First-principles data

We ran r2SCAN on r2SCAN+rVV10 geometries on a surface Ru atom (bonded to H and 9 Ru, and to Si of the adsorbate; 0.1 Å above the adsorbate-free surface's top heavy atom) beside reacted SiH2 (split into SiH (on Ru) and H (on Ru)) on pristine Ru(0001) (coverage 0.99 per nm²) (remark: other products may be lower) and found that its net Bader charge of the ruthenium atom in the ground state is -0.17 e and its final-state partial charge on Ru from Bader analysis, including the charge of the core hole is -0.45 e. We ran r2SCAN on an In atom (bonded to 6 O; 3.74 Å from the defect) at an O vacancy holding one H (charge +1; as H on metal; the missing O was bonded to 1 In, 1 Ga and 2 Zn; nearest metals Zn at 2.0 Å, Zn at 2.0 Å, In at 2.2 Å, Ga at 2.5 Å and Zn at 3.4 Å) in In-Ga-Zn oxide (amorphous, 1:1:2 metal atomic ratio) (remark: not checked against measurements; a learned potential made the glass; without the cell's charged background, about 0.2 eV higher per unit of positive charge; with the core hole its sign may differ) and found that its initial-state chemical shift of the In 1s binding energy from its mean in the defect-free film is 0.08 eV and its In 1s binding energy shift without final-state effects, relative to the same atom in the absence of the defect is 0.24 eV. We ran HSE06 ΔSCF on a Si atom (bonded to 3 O at 1.62 to 1.65 Å and 1 Si at 2.46 Å; 1.3 Å from the defect's centre; 3.6 Å into the amorphous SiO2 from the interface) at an O vacancy (charge 0; 4.6 Å into the amorphous SiO2 from the interface) in a stack of orthorhombic-phase (100) Hf0.5Zr0.5O2 on top of a-SiO2 (remark: atoms' shifts narrowly missed their lab check; one small model of the interface; the alloy is an ordered stand-in; the frozen core made Si's shifts 12% too large in test molecules) and found that its core-level shift (CLS) of Si 2p from its mean binding energy inside the pristine (defect-free) amorphous SiO2 is -0.39 eV. When gaseous GaBr3(CO) is calculated with PBE0-D3(BJ), the R(Ga-Br), central atom-ligand is 2.275 Å, the R(Ga-C), central atom-ligand is 2.308 Å, the intrinsic atomic orbital (IAO) charge of the central Ga atom is 0.53 e and the Q_Bader of the central Ga is 1.45 e. We ran r2SCAN-D4//ωB97X-D3(BJ) on the gas-phase dissociative ionization e⁻ + GaCl(NMe2) → GaCl⁺ + NMe2 + 2 e⁻ (remark: not checked against measurements) and found that its thermochemical reaction threshold ΔE(0 K) is 10.67 eV. When a Ru atom (bonded to 4 W of the surface) of reacted RuO4 (split into Ru (on W) and 4 × O (on W)) on pristine W(110) (coverage 0.88 per nm²) is calculated with PBEsol ΔSCF on r2SCAN+rVV10 geometries (remark: its lab check passed, but had no case like this; its calibration, in a metal, may not carry over; other products may be lower; less sure for a transition metal in a compound), the Ru 3d5/2 core-electron binding energy (CEBE) from E_F on a scale anchored to one measured line is 278.95 eV. When 3C-SiC (F-43m) with P on 0.926% of the Si sites (4.5×10²⁰ cm⁻³) (periodic array of neutral dopants, at the undoped r2SCAN lattice, no spin-orbit coupling) is calculated with r2SCAN (remark: the same calculation in HSE06 missed its lab check), the Fermi level with the valence band maximum set to zero is 2.009 eV, the optical m* for n-type carriers is 0.328 m₀ and the unscreened free-carrier plasma energy is 1.37 eV. We ran DD-r2SCAN on Hg on Al's site in wurtzite AlN (space group P63mc) (net spin 1 μB at charge 0 and 0 μB at charge -1) and found that its offset ΔQ of the potential energy curve minima for charge states 0 and -1 is 2.26 amu^½ Å and its ΔR_max between charge states 0 and -1 is 0.14 Å. When initially bare a-Al2O3 with 9.9 HCl adsorbed per nm² (1.11 nm² cell) is calculated with r2SCAN+rVV10 (remark: a rebuilt layer, which a real surface needn't reach; one patch of a glass that a learned potential made), the initial mean Bader charge on lifted surface Al with 3 bonds to added Cl is 2.57 e, the mean q_Bader(Al) after modification, lifted surface Al bonded to 3 added Cl atoms is 2.50 e, the average length of the intact Al–O back bonds before surface modification (lifted surface Al bonded to 3 added Cl) is 1.860 Å and the average post-modification Al–O bond distance over the unbroken backbonds of lifted surface Al coordinated to 3 added Cl is 1.819 Å. When Ir (space group Fm-3m, cubic) (in uniaxial strain normal to (100), lateral lattice held) is calculated with r2SCAN (remark: past the first instability in r2SCAN), the volume strain ε_V in tension at ε = 30% is 30.0 %. We ran r2SCAN+rVV10 on aminated m-HfO2(001) (initially 3.8 μ-NH2 nm⁻² and 3.8 μ-OH nm⁻²) at an adsorbed HCl coverage of 3.8 nm⁻² (1.05 nm² cell) (remark: a rebuilt layer, which a real surface needn't reach; the starting surface has a lower form) and found that its average Bader charge on added H atoms coordinated to 1 N is 0.43 e and its average H–N bond length of added H bonded to 1 N is 1.021 Å. When gaseous SiHClBr2 (name: dibromochlorosilane) is calculated with PBE0-D3(BJ)//ωB97X-D3(BJ), the vertical ionization potential is 10.60 eV and the IE_ad is 10.23 eV. When the band of the bend of OH bonded to Si (2 modes per cell) at the reacting site after the step O-MoCl4* + H2O → O-MoCl3(OH)* + HCl (earlier: MoCl5 binds at O-H and loses Cl as HCl) on OH-terminated α-cristobalite SiO2(101) with 4.9 single Si-OH groups per nm² (1.6 nm² cell) is calculated with rev-vdW-DF2 (remark: not checked against measurements; the product may have lower forms), the surface-normal component of the infrared intensity per cell is 120 km/mol. When the oxidation by aqueous H2O2 of the Si–Si bond in silicon modeled as a Si(SiH3)2(OH)–SiH3 cluster (6 further explicit waters, etchant at 1 mol/L, multistep oxidation) is calculated with ωB97M-V/SMD//B3LYP-D4 (remark: this method missed its lab check; the change with temperature is unreliable), the maximum Gibbs energy rise from the reactants or any minimum to a later transition state at 80 °C is 98.6 kJ mol⁻¹ and the log10(k_Eyring/s⁻¹) per bond at 80 °C with 1 mol/L etchant is -1.7. When the dissociation of adsorbed SiH2Cl into adsorbed SiH2 and Cl on Si/Ti-terminated C54 TiSi2(131) (a < b < c setting) is calculated with harmonic transition-state theory on rev-vdW-DF2 (remark: this method missed its lab check on barriers), the log10(k_f/s⁻¹) at 200 °C is 12.2, the log10(k_f/s⁻¹) at 300 °C is 12.3, the log10(k_f/s⁻¹) at 400 °C is 12.4 and the common logarithm of the rate constant of the back reaction in s⁻¹ per site, at 300 °C and unit coverages is 3.8. When H migration (inward) at RuAl(100) (Al termination) (the most weakly bound atom of an adsorbed layer of 9.8 H atoms/nm² (7 per cell), with the others left on the surface, from its most stable site on the surface to that up to 2.15 Å deep) is calculated with BEEF-vdW on rescaled rev-vdW-DF2 geometries (remark: not checked against measurements), the effective barrier for the overall process, ZPE not included is 1.03 eV. We ran PBEsol ΔSCF on r2SCAN geometries on a Hf atom (bonded to 6 O at 2.02 to 2.64 Å and 1 N at 2.23 Å; 2.5 Å into the monoclinic HfO2(001) from the electrode's outer plane) in a stack of monoclinic HfO2(001) sandwiched between TaN(001) electrodes (remark: atoms' shifts narrowly missed their lab check; one small model of the interface; the stack has a lower, rebuilt form; a final state screened by an electron from the metal, up to 1 eV under the poorly screened one; the oxide's binding energies are probably too high) and found that its offset of the solid's Fermi-referenced Hf 4f binding energy from the vacuum-referenced Hf 4f ionization energy of gaseous HfF4 is -8.05 eV. When gaseous MnBr(CO)4 (name: bromotetracarbonylmanganese) is calculated with ωB97X-D3(BJ), the widest C–Mn–C angle is 173 degrees. When a metal–ferroelectric–metal stack (P4mm KNbO3 (001) film, TiC (001) electrodes, short-circuited) (16 cation planes thick, ending in NbO2 below and KO above, rock-salt TiC strained to fit the film, abrupt single-domain model, polarized away from the top interface, at the interface that the polarization points toward) is calculated with r2SCAN+rVV10 (remark: not checked against measurements; the electrode is strained by up to 8.1%), the height of the first electrode layer above the film's outermost cations is 2.25 Å, the Δz_buckling (first electrode layer) is 0.22 Å, the net Bader charge on the half of the electrode adjacent to the interface is -0.05 e/nm², the mean Bader charge q_Bader of the film's outermost O is -1.25 e and the maximum protrusion of film oxygen beyond the film's outermost cations is 0.05 Å. When the Cu adatom on Al-terminated θ-CuAl2(001) (ideal cut, lowest-energy termination) is calculated with PBEsol (remark: the same calculation in r2SCAN missed its lab check on pure metals' adatoms), the hopping barrier is 0.50 eV and the ΔE_f + ΔE_m for diffusive transport, stoichiometric crystal at 300 °C is 1.24 eV. We ran r2SCAN+rVV10 on hydroxylated β-Ga2O3(010), with 5.8 terminal OH and 5.8 bridging OH per nm², after replacing 11.6 OH per nm² by F (1.37 nm² cell) (remark: a rebuilt layer, which a real surface needn't reach; from a provisional projection) and found that its average Ga-O back-bond ICOHP before surface modification (bonds that stay intact, surface Ga that receives 1 added F) is -6.11 eV and its mean ICOHP of the intact Ga–O back bonds after modification, for surface Ga bonded to 1 added F is -6.10 eV. When gaseous SnMe3Et (name: ethyltrimethyltin) is calculated with ωB97X-D3(BJ), the Hirshfeld partial charge on tin is 0.51 e, the sum of Hirshfeld atomic charges within each CH3 ligand is -0.13 e and the ethyl group Hirshfeld charge q(Et) is -0.12 e. We ran LAK on r2SCAN geometries on an O atom (bonded to 1 In, 2 Ga and 1 Zn; 2.86 Å from the defect) at interstitial H (charge -1; as a hydroxyl; nearest metals Ga at 2.5 Å, Ga at 2.6 Å, Zn at 2.6 Å, In at 2.8 Å and Ga at 2.8 Å) in In-Ga-Zn oxide (amorphous, 1:2:1 metal atomic ratio) (remark: such values missed their lab check; a learned potential made the glass; it may ionize in a larger cell; metals trap two of the electrons, and in HSE06 such forms are almost never as stable as charge +1) and found that its electric quadrupole coupling constant C_Q of the O-17 nucleus is 1.56 MHz. We ran ωB97M-V/SMD//B3LYP-D4 on the fifth transition state in the aqueous cleavage of the Si-N bond of Si(NH2)3-NH2 (a cluster model of silicon nitride) by HF with H3O⁺ (3 further explicit waters, etchant at 1 mol/L, its parts already together, associative path; at this point: Si-N breaks) and found that its Si(central)–N(leaving) Wiberg index is 0.10, its IAO atomic charge at the Si centre is 1.84 e and its IAO charge q(N) of the leaving atom is -0.85 e.